zinc-blende titanium monocarbide, at the lattice parameters of TaC | r²SCAN | calculated min. direct gap: 0.733 eV
A-type Y2O3 in P-3m1 | GGA-PBEsol | calculated min. direct gap: 4.245 eV [lab value: Y2O3 (Ia-3): band gap 5.5 eV]
gallium(III) nitride, +3% (0001) biaxial strain, out-of-plane dimension fixed | GW (G₀W₀@PBE) | calculated min. direct gap: 2.541 eV [lab value: unstrained GaN (2H, P63mc): band gap 3.39 eV (direct)]
ZrNI, sheet | GLLB-SC | calculated min. direct gap: 2.757 eV
SnZnO₂ in No. 99 | DFT-LDA | calculated min. direct gap: 1.769 eV
LaLuAl₂O₆ in No. 164 | HSE06@PBE | calculated min. direct gap: 5.499 eV
CdZnTe₂ in No. 156, biaxially strained by -0.75% in the (0001) plane | PBE+D3(BJ) | calculated min. direct gap: 0.793 eV
Sr₂CaHf₃O₉ in No. 123, P = 4.5 GPa | GGA-PBE | calculated min. direct gap: 4.215 eV